DFT results

Calculations on TiSiTa2C4 (P2/m, No. 10) with r²SCAN yield a mean distance from the Si site to its 6 nearest neighbours of 2.090 Å.

Calculations on PdSiS4 (C2/m, No. 12) with r²SCAN+D3(BJ) yield a mean distance from the Si site to its 6 nearest neighbours of 2.306 Å.